First-principles data

AgZn2GaSe4 in I-42m
functional: AMSET (on HSE06's bands)
mobility of electrons in the photodiode: 505.3 cm²/(V s)
mobility of holes in the photodiode: 38.9 cm²/(V s)

BiTe in P-3m1
functional: r2SCAN+D4
shear modulus: 18 GPa
Young's modulus: 44 GPa

(001)-oriented Bi4 P6 Se18 surface in P-1, No. 2
functional: r2SCAN+rVV10
surface energy: 0.20 J/m²

Be1 C1 N2 in I-4m2, No. 119
functional: r2SCAN+rVV10
net magnetic moment: 0.00 μB per atom

(10-10)-oriented Pb3 Y5 surface in P6₃/mcm, No. 193
functional: r²SCAN
work function: 4.21 eV

Ga1 Te2 Y1 in R-3m, No. 166
functional: r2SCAN+rVV10
formation energy: -1.06 eV per atom

(001)-oriented Cs2 Ga1 Li3 O4 surface in Ibam, No. 72
functional: r²SCAN
ionization potential: 2.33 eV

NbFe3Ni12 in P4/mmm
functional: r²SCAN
volume: 11.2 Å³ per atom